| crystal | symmetry | functional | mean electron effective mass [m_e] |
|---|---|---|---|
| CaGeTeSe | P2/m, no. 10 | LDA (VWN) | 0.20 |
| ScAgF4 | P4/mmm | PBEsol | 0.60 |
| ordered CdS$_{0.75}$Te$_{0.25}$ | Pm, no. 6 | PBEsol | 0.09 |
| KAgH2F4 | I422 | vdW-DF2 | 0.56 |